Calculated properties

| compound | symmetry | case | method | remark | result |
|---|---|---|---|---|---|
| K3HfTa2O9 | No. 164 | - | r2SCAN | - | lattice constant a 5.719 Å; lattice constant c 7.009 Å |
| Ta2Fe3Co | No. 194 | (10-10) surface, 4.1 Å film | PBEsol | - | work function 4.40 eV |
| Sc3GaO | No. 63 | (1 1 0) surface, 12.7 Å film | r2SCAN | - | surface energy 1.46 J/m² |
| TaNi3 | P63/mmc | (0001) surface, 8.5 Å film | MACE-MPA-0 (machine-learned potential) | - | surface energy 2.32 J/m² |
| Pd9Sn2Bi | No. 123 | - | AM05 | - | density of states within about 0.4 eV of the Fermi level 0.361 states/eV per atom |
| W4MoN5 | No. 187 | - | AM05 | - | density of states within about 0.4 eV of the Fermi level 0.540 states/eV per atom |
| LiCl2 | No. 2 | (1 0 0) surface, 14.0 Å film | HSE06 | - | calculated smallest direct gap 4.271 eV |
| Nb2RhAl3 | No. 194 | - | TASK | - | density of states within about 0.4 eV of the Fermi level 0.534 states/eV per atom |
| Mg4ScRh5 | No. 123 | substitutional aluminum impurity at the magnesium site (Al(Mg)) (next to 5 Mg, 8 Rh and 1 Sc), 1 in 16 | PBEsol | - | substitution energy -1.54 eV |
| GeSb2SeTe3 | No. 8 | substitutional indium impurity at the germanium site (In(Ge)) (next to 3 Te), 1 in 6 | rVV10 | - | lattice constant a 7.434 Å; lattice constant b 4.309 Å; lattice constant c 27.61 Å; mean distance from the doped site to its 3 nearest neighbours 2.988 Å; change in volume per atom 0.476 % |
| Ga8AsSb7 | No. 3 | neutral antimony on the gallium site (Sb(Ga)) (site 2 of 4), 32-atom cell | HSE06 | - | calculated widest gap near the Fermi level 0.357 eV; calculated gap between filled and empty levels 0.000 eV |
| RbIO3 | Pmn21 | F substituting for O (2-fold site), 1 in 24 | PBEsol+D3 | doubtful: it includes the strain energy of another functional's geometry | substitution energy -1.32 eV |